1. V₅Ni (space group #65), at 4.5 gigapascals: HISS theoretical band gap E_g 0.00 eV